| formula | symmetry | case | theory | remark | surface energy [J m-2] |
|---|---|---|---|---|---|
| Pt2LaSrAs2 | P-3m1 | (11-20) face, film thickness 4.3 Å | PET-OMat-S (machine-learned potential) | - | 0.83 |
| Fe2Ge | I4/mmm | (100) face, film thickness 7.6 Å | r2SCAN+rVV10 | doubtful: it includes the strain energy of another functional's geometry | 1.95 |